Calculated properties

| crystal | case | theory | remark | result |
|---|---|---|---|---|
| Ge(111), with one H on each top Ge atom | etch step (*Ge)SiCl3 + H2O(g) → *GeH + SiCl3(OH)(g) (H2O breaking the last Si-Ge back bond), 1.25 nm² cell | transition-state theory on rev-vdW-DF2//r2SCAN+rVV10 | r2SCAN+rVV10 missed its lab check on barriers | log10 of the reaction rate per free site in s⁻¹ from the gas phase at 1 Torr and 25 °C -20.0; log10 of the reaction rate per free site in s⁻¹ from the gas phase at 1 Torr and 250 °C -10.5; log10 of the reaction rate per free site in s⁻¹ from the gas phase at 1 Torr and 600 °C -5.4; log10(k/s⁻¹) for barrier crossing from the adsorbed state at 25 °C -14.3; log10(k/s⁻¹) for barrier crossing from the adsorbed state at 250 °C -4.0 |
| α-cristobalite SiO2(101) surface with 4.9 single silanol groups/nm² | reaction Ge-O-H* + ZnEt2 → Ge-O-ZnEt* + C2H6 (next cycle's ligand exchange; following O-H* + GeCl4 → O-GeCl3* + HCl and then O-GeCl3* + H2O → O-GeCl2(OH)* + HCl and then O-GeCl2(OH)* + H2O → O-GeCl(OH)2* + HCl and then O-GeCl(OH)2* + H2O → O-Ge(OH)3* + HCl; the grafted Ge is bonded to one O of the surface), lateral cell size 1.63 nm² | transition-state theory on HSE06-D3(BJ)//r2SCAN+rVV10 | r2SCAN+rVV10 missed its lab check on barriers | log10 of the reaction rate per free site (s⁻¹) from the gas phase at 1 Torr and 100 °C -0.5; log10 of the reaction rate per free site (s⁻¹) from the gas phase at 1 Torr and 200 °C -0.3; log10 of the reaction rate per free site (s⁻¹) from the gas phase at 1 Torr and 300 °C -0.1; log10 of the reaction rate per free site (s⁻¹) from the gas phase at 1 Torr and 400 °C 0.0; log10(k/s⁻¹) from the adsorbed state at 100 °C 1.8; log10(k/s⁻¹) from the adsorbed state at 200 °C 4.1 |
| β-Si3N4(0001) with respective NH2 and NH surface densities of 6.0 and 6.0 nm⁻² | reaction N-H* + Si2H6 → N-SiH2(SiH3)* + H2 (first ligand exchange), lateral cell size 1.50 nm² | transition-state theory on HSE06-D3(BJ)//r2SCAN+rVV10 with a CCSD(T) cluster correction | r2SCAN+rVV10 missed its lab check on barriers | log10 of the reaction rate per free site (s⁻¹) from the gas phase at 1 Torr and 100 °C -13.8; log10 of the reaction rate per free site (s⁻¹) from the gas phase at 1 Torr and 200 °C -10.6; log10 of the reaction rate per free site (s⁻¹) from the gas phase at 1 Torr and 300 °C -8.5; log10 of the reaction rate per free site (s⁻¹) from the gas phase at 1 Torr and 400 °C -7.0; log10(k/s⁻¹) from the adsorbed state at 100 °C -8.0; log10(k/s⁻¹) from the adsorbed state at 200 °C -3.8 |
| Si(110) with H termination away from the reaction site | reaction SiH3CH3(g) → SiH3* + CH3* (dissociative adsorption) at two top atoms that face each other across a trough (bare Si and bare Si), lateral cell area of 1.25 nm² | transition-state theory on RPBE//r2SCAN+rVV10 | r2SCAN+rVV10 missed its lab check on barriers | log10 of the reaction rate per free site in s⁻¹ from the gas at 1 Torr and 400 °C -5.9; log10 of the reaction rate per free site in s⁻¹ from the gas at 1 Torr and 600 °C -4.1; log10 of the reaction rate per free site in s⁻¹ from the gas at 1 Torr and 800 °C -2.9; log10 of the reaction rate per free site in s⁻¹ from the gas at 1 Torr and 1000 °C -2.1 |